Computed values

We ran r²SCAN+rVV10 on monoclinic CuPS₄ (C2/c) and found that its elastic constant (C11) is 99.9 GPa, its elastic constant (C12) is 8.6 GPa, its elastic constant (C13) is 24.0 GPa, its elastic constant (C22) is 12.6 GPa, its elastic constant (C23) is 8.7 GPa and its elastic constant (C33) is 19.5 GPa.
When hexagonal Au₆Rb₄S₅ (P6̄2c) is calculated with r²SCAN+rVV10, the electron density of states mass is 0.35 m_e, the effective density of conduction states at 300 K is 5.2e+18 per cm³, the distance to the next conduction band is 1.32 eV, the hole mass is 3.9 m_e, the hole density of states mass is 6.3 m_e and the effective density of valence states at 300 K is 4e+20 per cm³.
We ran r²SCAN+U on orthorhombic MgNiO₆Si₂ (Pbca) and found that its electrons per atom (filled shells, Ni 3d) is 8.2, its band centre from the valence band top (filled shells, Ni 3d) is -2.42 eV, its electrons per atom (filled shells, Si 3p) is 0.9, its band centre from the valence band top (filled shells, Si 3p) is -4.79 eV, its electrons per atom (filled shells, O 2p) is 5.2 and its band centre from the valence band top (filled shells, O 2p) is -3.02 eV.
We ran r²SCAN on monoclinic Ac₂AsH₃ (C2/m) and found that its calculated least direct gap with spin-orbit coupling is 1.64 eV.
We ran r²SCAN on orthorhombic CuPt₂Sr₂ (Immm) and found that its mean Bader charge (Sr) is 1.34 e, its mean Bader charge (Pt) is -1.25 e and its mean Bader charge (Cu) is -0.18 e.
When trigonal Ag₃FrS₂ (P3̄m1) is calculated with r²SCAN+rVV10, the volume is 30.0 Å³/atom.
We ran r²SCAN on SrGdFe4C4 (P4/mmm) and found that its absorption of a small sphere in water (400 to 700 nm) is 20 μm²/μm³ and its absorption of a small sphere in water (700 to 1350 nm) is 6.5 μm²/μm³.
When BaSrZr2O6 (Cmmm) is calculated with r²SCAN with spin–orbit coupling, the valence spin splitting is 0.00 meV, the valence spin splitting coefficient α is 0.00 eV Å, the conduction spin splitting is 0.00 meV and the conduction spin splitting coefficient α is 0.00 eV Å.
We ran r²SCAN on orthorhombic As₄Cd₂Si (Pnma) and found that its energy of formation is -0.17 eV/atom.
We ran r²SCAN on monoclinic CuF₄Li (P2₁/c) and found that its r2SCAN gap without the coupling is 1.07 eV.
When tetragonal MgPt₆W (P4/mmm) is calculated with r²SCAN, the calculated band gap with spin-orbit coupling is 0.00 eV.
We ran r²SCAN on tetragonal AuSn₄ (I4₁/a) and found that its permittivity at 633 nm (ε1) is -26 and its permittivity at 633 nm (ε2) is 27.
We ran r²SCAN+rVV10 on Rb2PbCe2S6 (C2/m) and found that its nearest neighbours (Ce–S) is 2.73 Å, its nearest neighbours (Pb–S) is 2.95 Å and its nearest neighbours (Rb–S) is 3.33 Å.
When triclinic CuGd₂O₁₄Po₂S₂ (P1̄) is calculated with r²SCAN+U, the energy of formation is -2.04 eV/atom.
When cubic FeNb₆Rh (Pm3̄) is calculated with r²SCAN, the energy of formation is -0.15 eV/atom.
We ran r²SCAN on Ta6Nb5 (C2/m) and found that its states at Fermi level with spin-orbit coupling is 1.28 per eV per atom and its cohesive energy with spin-orbit coupling is 6.99 eV/atom.